Simulation summary

* Zr4NiCu (space group I422): MS-PBEl volume 18.5 Å³/atom
* Tl3H2Br (space group Immm, no. 71), at 1.5 GPa: DFT-PBEsol volume 20.9 Å³/atom
* Pd5PtAg2 (space group P2/m): hybrid DFT (HSE06) volume 15.5 Å³/atom
* Be2Ge2P3Sb (space group C2): mBEEF volume 18.9 Å³/atom